Computed values

With r²SCAN+rVV10, we obtain for Ba₃Tl₂O (space group Cmcm) a formation energy of -1.2 eV per atom.
With r2SCAN, we obtain for a (301)-oriented Rh₅Pt₄ surface (space group I4/mmm) an adsorption energy of O by r2SCAN of 0.17 eV, an adsorption energy of CO by r2SCAN of -2.23 eV and an adsorption energy of O less that of CO by r2SCAN of 2.41 eV.
Calculations on Ca₇Ce₈Re₈AuH₄₈ (space group R3m) with r2SCAN yield a volume of 11 Å³ per atom.
With r²SCAN+rVV10, we obtain for ZrPtCu4 (space group F-43m) a formation energy of -0.4 eV per atom.